Calculated properties

According to r²SCAN, trigonal Ru2ScBa3O9 (space group #164) has a volume of 13.3 Å³ per atom. According to r2SCAN+rVV10, BaMgBiF (space group P4/nmm) has an energy above hull of 0.0 meV/atom, a cohesive energy of 3.99 eV/atom, a density of 6.12 g/cm³ and a formation energy with spin-orbit coupling of -2.105 eV/atom. At the r2SCAN+rVV10 level, rhombohedral NpRbS2 (space group #166) shows an electron mass (in the ab plane) of 0.38 m_e and an electron mass (along c) of 0.70 m_e. According to r²SCAN, orthorhombic PdRh5 (space group #65) has a volume of 13.9 Å³ per atom. At the r²SCAN level, Ti2Pt2GaSb (space group I-42d) shows a bulk over shear modulus of 2.47, a longitudinal sound speed of 4.85 km/s, a transverse sound speed of 2.48 km/s, a mean sound speed of 2.78 km/s, a Debye temperature of 312 K and a minimum lattice thermal conductivity of 0.77 W/(m K). According to r²SCAN, Ag2V2O7 (space group Fdd2) has a mean spins with what they induce (Ag) of 0.77 μB. According to r²SCAN, orthorhombic In5CuPtBa (space group #44) has a mean Bader basin volume (Ba) of 28.2 Å³, a mean Bader basin volume (Pt) of 26.6 Å³, a mean Bader basin volume (Cu) of 18.6 Å³ and a mean Bader basin volume (In) of 23.9 Å³. At the r²SCAN level, CrSb2 (space group Pnnm) shows a plasma frequency of 1.43 eV, a rms Fermi velocity of 2.70 ×10⁵ m/s, a resistivity times mean free path of 76.4 ×10⁻¹⁶ Ω m², a lowest plasma frequency of 0.88 eV, a highest plasma frequency of 1.94 eV and a resistivity times mean free path along best axis of 52.0 ×10⁻¹⁶ Ω m².